Simulation summary

| crystal | symmetry | case | method | Ti solution energy E_sol [eV] | enthalpy of solution of Ti at saturation [eV] | Ti-induced volume change per dopant atom [Å3] |
|---|---|---|---|---|---|---|
| Nb₃B₄ | Immm, No. 71 | dilute solid solution of titanium | r²SCAN | -2.03 | 0.07 | -1.8 |
| TaNbW | Fmm2, No. 42 | dilute solid solution of titanium | r²SCAN | 0.03 | 0.03 | 1.5 |
| TaRu₇ | P6̄m2, No. 187 | dilute solid solution of titanium | r²SCAN | -1.06 | 0.62 | -2.2 |